* the reaction H2* → 2 H* on Al/Rh-terminated RhAl(110) precovered with 3.0 N(CH3)2 per nm², 1.01 nm² cell: rev-vdW-DF2 (remark: this method missed its lab check on clean surfaces' barriers; it may split as it lands) activation energy (E_a) relative to the adsorbed reactant state 0.01 eV
* alpha-quartz silica, Hf-Hf pair (Hf_Si–Hf_Si), charge -1, spin 1/2, about C1 symmetry, nucleus: Si with 4 O at 1.58 to 1.63 Å, 5.15 Å from the atom with the most spin: PBEsol on HSE06 geometries (remark: the isotropic part lacks core polarization) isotropic HFCC of ²⁹Si -14.9 MHz, anisotropic ²⁹Si hyperfine constant b (A∥ = a + 2b) -0.79 MHz
* bare Si(111), with adatoms and rest atoms (2×2), one impact of a neutral 50 eV Ar atom, 0° incidence, line of flight 1.28 Å from Si located 1.3 Å under the top and 1.35 Å from Si located 1.8 Å under the top, surface temperature 0 K: DFT-r2SCAN (remark: not checked against measurements; not converged with the k-mesh; one trajectory, not a mean) permanent energy change from the Ar impact (relaxed slab with the Ar and any ejected species at rest, vs. untouched slab and free projectile) 13.06 eV
* Rh in place of one Ta atom 3.3 Å below the N-terminated ε-TaN(10-11) surface: rev-vdW-DF2 signed vertical distance of Rh above the clean slab's top atoms -2.98 angstrom, off-site displacement of Rh 0.43 angstrom, minimum Rh–N interatomic distance 2.07 angstrom, minimum Rh–Ta interatomic distance 2.51 angstrom, Bader net atomic charge Q(Rh) -0.02 e, maximum host-atom displacement 0.09 angstrom
* the reaction Mo(CH3C(CH2)(CH3)N)((CH3)3CN)* → Mo((CH3)3CN)* + CH3C(CH2)(CH3)N* on Mo/Si-terminated tetragonal MoSi2(110): rev-vdW-DF2 Mo-N separation at the saddle point for the dissociating bond 2.92 angstrom, ν‡ (magnitude of the imaginary frequency, fixed slab) 242 cm⁻¹, net Bader charge of the adsorbate at the transition state -1.89 e, zero-point vibrational energy correction to the forward reaction barrier -0.07 eV
* precursor complex in the gas-phase ligand metathesis of PtCl2(CO)2 with Ga(CH3)3 giving Pt(CH3)Cl(CO)2 and Ga(CH3)2Cl, spin singlet: ωB97M-V//ωB97X-D3(BJ) (remark: not checked against measurements) 298 K enthalpy referenced to the isolated reactants -35.3 kJ mol⁻¹
* a single Co adatom on bare InP(110): HSE06+D3(BJ)//r2SCAN+rVV10 (remark: the same calculation in r2SCAN+rVV10 missed its lab check on metal adatoms; the adatom is metastable, as it's lower once it enters or rearranges the surface; it lies within the top layers, so is no ordinary adatom; D3's coefficients switch near this geometry) adatom adsorption energy E_ads (gas-phase atom as zero, negative if bound) -2.125 eV
* N vacancy with 2 H atoms added near the interface between Si3N4 and Si(001), z = 2.1 Å into amorphous Si3N4, with z = 0 at interface 1: DFT-r2SCAN (remark: one site in one model; not checked against measurements) binding energy of 2 H relative to free atoms (positive = bound), in charge state 0 before and after 5.70 eV
* amorphous indium gallium oxide with an atomic In:Ga ratio of 1:1, O atom (bonded to 3 In and 1 Ga at 1.94 to 2.34 Å), no defects, quench #6: LAK on r2SCAN geometries (remark: such values missed their lab check; a learned potential made the glass) ¹⁷O quadrupole coupling constant (C_Q) -1.59 MHz
* the reaction iPr-amd* → CH3CH(CH3)NC(CH3)NC(CH3)CH3* + H* on Al-terminated Ni2Al3(10-11), iPr-amd: N,N'-diisopropylacetamidinate: optB88-vdW//rev-vdW-DF2 (remark: the same calculation in rev-vdW-DF2 missed its lab check) activation energy (E_a) relative to the adsorbed reactant state 1.06 eV
* monoclinic ZrO2 [P21/c], Os on Zr's site, charge +2, spin 1, about C1 symmetry, nucleus: O with 1 Os at 2.02 Å and 3 Zr at 2.24 to 2.39 Å, 2.02 Å from the atom with the most spin: r2SCAN on HSE06 geometries ¹⁷O C_Q -5.39 MHz, site spin magnetisation (Voronoi-cell integration) 0.097 electrons
* V_O with added H near the a-La2O3/a-SiO2 interface, z = 3.1 Å into amorphous La2O3, with z = 0 at interface 1: DFT-HSE06 (remark: one site in one model; a lower structure may be missing; the passivant doesn't stay bonded at the defect; includes a wider rearrangement of the stack; its depth differs with its charge; not checked against measurements) E_b(H) at constant q = +2 (vs. free H atom, E_b > 0 means bound) 1.79 eV
* fluorinated monoclinic HfO2(-111) with 18.3 × 10¹⁴ F atoms/cm², one impact of a neutral 25 eV Cl atom, normal incidence, impact parameters 1.14 Å to F (1.0 Å above the surface) and 1.30 Å to Hf (0.5 Å below), slab at 0 K, depth measured from the topmost host atom, positive inward: r2SCAN molecular dynamics (remark: one trajectory, not a mean) potential energy gain after 252.4 fs 10.74 eV, potential energy gain after 378.1 fs 7.82 eV
* indium antimonide (InSb), Ag interstitial (Ag_i): HSE06 + a hydrogenic model with r2SCAN's band mass (remark: an unsure finite-size correction; a lower state may be missing; spin-orbit coupling matters here, and is left out; less sure for a partly filled d or f shell; this method missed its lab check) (+1/0) charge transition level above the VBM 0.36 eV, donor ionization energy (+1/0) 0.00 eV
* bare Ru(0001), band of the skeletal bend at Si bonded to three C and three Ru (mixed with the symmetric Ru-Si stretch of Si bonded to three C and three Ru; Ru-C stretch of CH3 bonded to Ru and Si; one mode per cell) at the reacting site before the step SiMe3* → SiMe2* + Me* (earlier: SiMe3(NMe2) dissociates at its bond to NMe2), 1.0 nm² cell: rev-vdW-DF2 (remark: such values missed their lab check in r2SCAN+rVV10) harmonic normal-mode frequency 325 cm⁻¹
* bixbyite indium oxide, Mo-Al pair (Mo_In–Al_In), charge +2, spin 1/2, on the In site with 6 O at a mean 2.18 Å and the In site with 6 O at a mean 2.19 Å, about C1 symmetry, nucleus: Mo with 6 O at 1.81 to 2.24 Å, part of the defect and with the most spin: DFT-HSE06 (remark: transition-metal guests' couplings missed their lab check; the orbital term is left out, and may be large) isotropic ⁹⁵Mo hyperfine coupling a 94.9 MHz, anisotropic ⁹⁵Mo hyperfine constant b (A∥ = a + 2b) 35.2 MHz